Calculated properties

Compound; Symmetry; Case; Functional; Remark; Surface energy [J/m2]
ZrCo2Ni4; I4/mmm; (101)-oriented surface, 3.7 Å thick film; PET-OMat-S (machine-learned potential); -; 2.27
DyAg2In; Fm-3m; (110)-oriented surface, 4.9 Å thick film; PBEsol+D3(BJ)+U; doubtful: it includes the strain energy of another functional's geometry; 0.77
molybdenum borocarbide; Cmcm; (100)-oriented surface, 7.7 Å thick film; GGA-PBEsol; -; 3.48
Ti3Mo2; R-3m; (0001) surface, 9.1 Å film; r²SCAN+SOC; -; 2.46
TaRhNiCu; I-4m2; (100)-oriented surface, 7.6 Å thick film; r²SCAN; -; 2.73
Mg3Ga; Pm-3m; (311)-oriented surface, 11.7 Å thick film; HSE; doubtful: it includes the strain energy of another functional's geometry; 0.74
NiCu4; I4/m; (110)-oriented surface, 7.9 Å thick film; HSE; doubtful: it includes the strain energy of another functional's geometry; 1.63
ScAg8Zn2; C2/m; (110)-oriented surface, 11.9 Å thick film; PET-OMAD-S (machine-learned potential); -; 1.38
Co4Zn; I4/m; (110)-oriented surface, 11.8 Å thick film; DFT-LDA; doubtful: it includes the strain energy of another functional's geometry; 3.09
Ir5CoAl4; P4/mmm; (110)-oriented surface, 4.2 Å thick film; GGA-PBEsol; -; 2.40
In2Ga2PSb3; R-3m; (11-20)-oriented surface, 7.9 Å thick film; PET-OMAD-S (machine-learned potential); -; 0.43
LaPtPdIn; P63mc; (10-10)-oriented surface, 12.0 Å thick film; r²SCAN; -; 1.38